At the DFT-HSE06 level, KRaSeF (P4/nmm) shows a calculated smallest direct band-gap energy E_g,dir of 3.06 eV, a calculated density of 5.17 g cm⁻³ and a formation energy ΔE_cp relative to the most competing phases of 108 meV/atom.
According to r2SCAN+rVV10, KCuBr₄ (potassium copper bromide) (P2₁/c) has a net spin moment of 0.00 μB/atom.
According to r2SCAN+U, Lu₃CrO₆ (lutetium chromium oxide) (Ia3̄) (remark: the magnetic order is undecided) has a net spin moment of 0.30 μB/atom.
According to r2SCAN+rVV10, LiAgB₂O₄ (P1̄) has an E_form of -2.11 eV per atom.
At the r2SCAN+U level, LiMnFeF6 (R3) shows an E_form of -2.86 eV per atom.
At the r2SCAN+rVV10 level, Mg₂CdF₆ (magnesium cadmium fluoride) (R3̄) shows a shear elastic modulus of 21.4 GPa and a modulus of elasticity of 53 GPa.
At the DD-r2SCANH with spin-orbit coupling level, strontium magnesium molybdenum oxide (I4/m) shows an excess of the smallest direct bandgap over the fundamental bandgap at the DD-r2SCANH level of 0.02 eV.
At the DFT-r2SCAN level, Tl₂CdF₄ (thallium cadmium fluoride) (Pbam) shows a volume per atom of 18.7 Å³/atom.
At the DFT-PBE level, rhombohedral nickel monosulfide shows an E_form of -0.37 eV per atom. As measured, it has a formation enthalpy of -82 kJ/mol (millerite, 298.15 K).
According to PBE+U, manganese monoxide (I4̄m2) has a calculated density of 4.25 g cm⁻³. Measurements on MnO (manganosite, Fm-3m) find a density of 5.364 g/cm³ (printed as specific gravity).
According to DFT-r2SCAN, YScF6 (Fm-3m) has an E_form of -4.32 eV per atom.
According to r2SCAN+D4, H₆Si₂O (P2₁) has a calculated density of 1.24 g cm⁻³ and a formation energy ΔE_cp relative to the most competing phases of 54 meV/atom.
According to DFT-r2SCAN, B1 calcia has a shear elastic modulus of 82 GPa and a modulus of elasticity of 200 GPa. When CaO (Fm-3m) is measured, the shear modulus is 81.4 GPa (rock salt, 298 K, Hill average of single-crystal constants, ultrasonic pulse) and the Young's modulus is 200 GPa (ceramic).
At the DFT-r2SCAN level, Li₂CaCo₂N₂ (lithium calcium cobalt nitride) (Cmmm) shows a volume per atom of 12.6 Å³/atom.
According to r2SCAN+rVV10, ThRuSe₃ (thorium ruthenium selenide) (Pnma) has a bulk elastic modulus of 100 GPa.
At the DFT-HSE06 level, Cs₂ZnPdF₆ (cesium zinc palladium fluoride) (I4/mmm) shows a calculated smallest direct band-gap energy E_g,dir of 3.65 eV.
According to DFT-HSE06, CuTe₂I (P2₁/c) has a calculated VBM–CBM gap of 1.46 eV. As measured, CuTe2I (P21/c) has an optical gap of 1.2 eV (single crystal, 298 K, spectral reflectance).
At the r2SCAN+rVV10 level, ordered Sr₀.₅Ca₀.₅S (P4/mmm) shows a calculated density of 3.17 g cm⁻³, a formation energy ΔE_cp relative to the most competing phases of 33 meV/atom and a cohesive energy of 5.03 eV per atom.
According to r2SCAN+D3, IrSI (F4̄3m) has a volume per atom of 25.3 Å³/atom.
According to rev-vdW-DF2, TlZnCl₄ (thallium zinc chloride) (P3̄) has a net spin moment of 0.00 μB/atom.
At the r2SCAN+rVV10 level, SnSi3S8 (C2) shows a calculated density of 2.74 g cm⁻³ and a cohesive energy of 4.21 eV per atom.
At the r2SCAN+rVV10 level, Sc₃US₄ (scandium uranium sulfide) (R3̄m) shows a calculated density of 5.65 g cm⁻³, a formation energy ΔE_cp relative to the most competing phases of 17 meV/atom, a cohesive energy of 5.91 eV per atom and a DOS at the Fermi level of 0.75 per eV per atom.
At the DFT-r2SCAN level, MoGaGe (P3212) shows a volume per atom of 15.0 Å³/atom.
At the DFT-r2SCAN level, UAsN (P4/nmm) shows a volume per atom of 16.6 Å³/atom.
According to r2SCAN+rVV10, LiB3O5 (P21) has a net spin moment of 0.00 μB/atom.
At the r2SCAN+rVV10 level, Li₃PrSb₂ (lithium praseodymium antimonide) (P3̄m1) shows a volume per atom of 22.5 Å³/atom.
At the DFT-HSE06 level, OsAsPo (P2₁/c) shows a calculated smallest direct band-gap energy E_g,dir of 1.62 eV.
At the r2SCAN+rVV10 level, Mn2FeCl7 (P1) shows a calculated VBM–CBM gap of 0.50 eV.
At the r2SCAN+D4 level, C₂NS₂Cl₃ (P2₁/m) shows a calculated density of 2.02 g cm⁻³ and a formation energy ΔE_cp relative to the most competing phases of 189 meV/atom.
According to DFT-HSE06, Cs₂Zn₃S₄ (cesium zinc sulfide) (C2/c) has a calculated smallest direct band-gap energy E_g,dir of 3.24 eV, a calculated density of 4.10 g cm⁻³ and a formation energy ΔE_cp relative to the most competing phases of 42 meV/atom. Experimentally, Cs2Zn3S4 (Cs2Mn3S4 type, Ibam) has a density of 4.22 g/cm³ (directly measured density).
At the DFT-r2SCAN level, LaIrGe₂Si (Imm2) shows a calculated density of 8.64 g cm⁻³, a formation energy ΔE_cp relative to the most competing phases of 4 meV/atom, a cohesive energy of 5.51 eV per atom and a DOS at the Fermi level of 0.28 per eV per atom.
At the DFT-HSE06 level, K₃TlO₂ (potassium thallium oxide) (P4̄m2) shows a calculated smallest direct band-gap energy E_g,dir of 2.49 eV.